DFT results

* B1 MgO, Hf substituting for Mg (Hf_Mg), charge 0, spin 1, about C2h symmetry, nucleus: Mg with 6 O at 2.10 to 2.18 Å, 2.95 Å from the atom with the most spin, mean of 2 alike: r2SCAN on HSE06 geometries (remark: the isotropic part lacks core polarization) ²⁵Mg Fermi contact term a_iso -2.90 MHz, anisotropic ²⁵Mg hyperfine coupling constant b (A∥ = a + 2b) -0.35 MHz
* α-Al2O3 (space group R-3c), Hf on Al's site next to Mg on Al's site, charge +1, spin 1/2, about C1 symmetry, nucleus: Mg with 6 O at 1.89 to 2.36 Å, part of the defect, 2.36 Å from the atom with the most spin: r2SCAN on HSE06 geometries (remark: the isotropic part lacks core polarization) ²⁵Mg Fermi contact term a_iso 1.72 MHz, anisotropic ²⁵Mg hyperfine coupling constant b (A∥ = a + 2b) -0.34 MHz